Simulation summary

rhombohedral NaDySe2 (space group R-3m, #166), conduction electrons / HSE / thermoelectric power (TEP) at 300 K with doping of 1e+18 per cubic centimetre: -519 uV/K / thermoelectric power (TEP) at 300 K with doping of 1e+19 per cubic centimetre: -323 uV/K / thermoelectric power (TEP) at 300 K with doping of 1e+20 per cubic centimetre: -143 uV/K / thermoelectric power (TEP) at 300 K with doping of 1e+21 per cubic centimetre: -38 uV/K